Computed values

1. alpha-SnO [P4/nmm, tetragonal], sheet, 2 monolayers: PBEsol+D3 electron affinity 3.5 eV [experimental value: SnO (P4/nmm): electron affinity = 3.8 eV (printed film about 4 nm thick, UPS)]